Calculations on a two-dimensional structure of Br1 O1 Yb1 [P4/nmm, No. 129] (2 layers) with HSE06+D3(BJ) (remark: 4f levels left out) yield a conduction band minimum below the vacuum level of 2.30 eV.
With HISS+SOC, we obtain for ordered InP0.5Sb0.5(010) [Ima2, No. 46] (11.0 Å film) a conduction band minimum below the vacuum level of 3.93 eV.